Computed values

K3Sb (P63/mmc), at 1 GPa by GLLB-SC -> m_e* 0.26 mₑ
MoW3Te8 (Imm2), -2.25% uniaxial strain along [001] by r2SCAN -> m_e* 0.44 mₑ
HfZr2SiO8 (#82), +3% shear strain between [001] and [100] by PBE (remark: doubtful) -> m_e* 2.91 mₑ
Zn2SnGeO6 (R3), -1.5% biaxial strain in the (0001) plane by PBE -> m_e* 0.20 mₑ
Cs2NaAlF6 (#225) by r2SCAN -> m_e* 0.47 mₑ
wurtzite aluminum antimonide (#186), -0.5% biaxial strain in the (11-20) plane by AM05 -> m_e* 0.15 mₑ [experiment: unstrained AlSb (zincblende, F-43m): electron mass = 0.39 m_e]
Pb2TiSiO6 (P4/mmm) by PBEsol (remark: doubtful) -> m_e* 1.37 mₑ
Mg3Y2P4 (P-43m), on the lattice of Mg3Y2As4 by mBJ -> m_e* 0.55 mₑ
Sc2InGaO6 (R3), +1% biaxial strain in the (0001) plane by r2SCAN -> m_e* 0.43 mₑ
CdTeMoO6, sheet by PBEsol -> m_e* 1.04 mₑ
Sr2InTaO6 (#225) by r2SCAN (remark: doubtful) -> m_e* 1.78 mₑ
K3HI2 (#123) by LDA (remark: doubtful) -> m_e* 0.72 mₑ